CsKCa2F6 (cesium potassium calcium fluoride) [R32, No. 155] by r²SCAN0 → computed E_g 10.1 eV
Al2TlAsO6 [P-3, No. 147] by r²SCAN+rVV10 → computed E_g 1.9 eV
sodium tetrafluoroberyllate [Fd-3m, No. 227] by HSE06 → computed E_g 9.5 eV
BSe [R-3m] by r2SCAN → computed E_g 2.4 eV
KB2F7 [Pca21, No. 29], start: r²SCAN by GW (G₀W₀@r²SCAN) → computed E_g 14.1 eV
Na2MgNiF6 (sodium magnesium nickel fluoride) [Pc, No. 7] by r²SCAN+U → computed E_g 5.5 eV
InTaO3 (indium tantalum oxide) [R-3, No. 148] by r2SCAN → computed E_g 1.3 eV
MnCuOF2 [C2/m, No. 12] by r²SCAN+rVV10 → computed E_g 0.2 eV
V7O15 (vanadium oxide) [P1, No. 1] by HSE06 → computed E_g 2.0 eV
Rb2CrTiCl6 [C2] by r²SCAN+U+rVV10 → computed E_g 1.2 eV
Ni2PtZnAl2 [P-3m1] by r2SCAN → computed E_g 0.0 eV
CaP2N4 [P21, No. 4] by r2SCAN → computed E_g 4.6 eV